Simulation summary

With TM, we obtain for BaAg2Sn2 (space group I4/mmm) (biaxial ε_∥ = +0.75%, (100) plane) a density of states within about 0.2 eV of the Fermi level of 0.367 states/eV per atom, an energy relative to the unstrained cell of 0.858 meV/atom and a mean in-plane stress, positive in tension of 0.851 GPa. With r2SCAN, we obtain for chalcopyrite CuGaSe2 (space group I-42d) (+0.5% biaxial strain in the (100) plane) a lowest optical phonon at the zone centre (negative if imaginary) of 65.79 cm⁻¹. Calculations on HfTiN2O (space group I4mm) (+0.8% biaxial strain in the (110) plane) with PET-OMAD-S (machine-learned potential) yield an energy relative to the unstrained cell of 2.158 meV/atom and a mean in-plane stress, positive in tension of 2.764 GPa. Calculations on Fe6ZnSi (space group P4/mmm) with PET-OMat-S (machine-learned potential) yield an elastic constant C44 of 131.2 GPa, a Poisson's ratio (Hill average) of 0.333, a longitudinal speed of sound in a polycrystal of 5.101 km/s, a transverse speed of sound in a polycrystal of 2.552 km/s and an elastic Debye temperature of 378.5 K. Calculations on RhAl5 (space group P-62m) with r2SCAN yield a density of states within about 0.2 eV of the Fermi level of 0.531 states/eV per atom, a Drude plasma energy (mean over directions) of 5.677 eV, a Drude plasma energy (in the basal plane) of 5.891 eV, a resistivity times mean free path, ρλ (mean over directions) of 9.542 10⁻¹⁶ Ω m², a resistivity times mean free path, ρλ (in the basal plane) of 8.612 10⁻¹⁶ Ω m² and a resistivity times mean free path, ρλ (along c) of 12.17 10⁻¹⁶ Ω m². Calculations on BSi2As (space group I-42d) with MS2 (remark: doubtful: it includes the strain energy of another functional's geometry) yield a formation energy of -0.07 eV per atom. With HSE06, we obtain for Y3Fe2Hg (space group P4/mmm) (remark: not the ground state) a density of states within about 0.2 eV of the Fermi level of 0.419 states/eV per atom, a spin polarisation near the Fermi level of 16.47 % and a largest spin moment on one atom of 3.430 μB. Calculations on TiCrRu5Ir (space group Amm2) with LDA yield a calculated band gap of 0.00 eV. Calculations on ordered GaSb0.75P0.25 (space group P-43m) (uniaxially strained by -3% along [111]) with CHGNet 0.3.0 (machine-learned potential) yield a volume of 26.8 Å³ per atom. With HSE06, we obtain for CaMn2P2 (space group P-3m1) (uniaxially strained by -1.5% along [0001]) a magnetic moment of 2.00 μB per atom. Calculations on Y2O2Te (space group I4/mmm) (uniaxially strained by +0.8% along [100]) with r2SCAN yield a volume of 19.3 Å³ per atom. Calculations on RbAcSe2 (space group P63/mmc) with r2SCAN (remark: without LO-TO splitting) yield a highest zone-center phonon of 169 cm⁻¹.